non-crystalline Ga-Zn oxide of metal composition Ga:Zn = 1:5, Zn atom (neighbours O at 2.00, 2.08 and 2.19 Å; H at 1.69 Å; nearest metal Zn at 2.71 Å; 1.69 Å from the defect) at an O vacancy with one H 2.8 Å away (charge -1; as H on metal; the missing O was bonded to 1 Ga and 2 Zn; the metals nearest to the vacant site are Zn at 1.5 Å, Ga at 1.6 Å, Zn at 1.9 Å, Zn at 3.2 Å and Zn at 3.5 Å) | r2SCAN ΔSCF (remark: not checked against measurements; a learned potential made the glass; metals trap two of the electrons, and in HSE06 such forms are almost never as stable as charge +1; without the cell's charged background, about 0.2 eV higher per unit of positive charge) | Zn 2p BE shift vs. mean Zn BE of the defect-free film: 0.15 eV